First-principles data

Within HSE06 ΔSCF on r2SCAN geometries, an O atom (of a hydroxyl; neighbours Ga at 1.94 Å (which has 4 O), Zn at 2.08 Å (4 O), In at 2.46 Å (5 O); H at 0.979 Å; 0.98 Å from the defect) at interstitial H (charge -1; as a hydroxyl; nearest metals Ga at 2.4 Å, In at 2.4 Å, Zn at 2.4 Å, In at 2.7 Å and Ga at 3.4 Å) in amorphous InGaZnO4 (cooled at 3 K/ps) (remark: a learned potential made the glass; metals trap two of the electrons, and in HSE06 such forms are almost never as stable as charge +1; includes a lasting rearrangement of the glass; without the cell's charged background, about 0.2 eV higher per unit of positive charge) is found to have an EB(O 1s) − ⟨EB(O 1s, defect-free film)⟩ of 2.19 eV.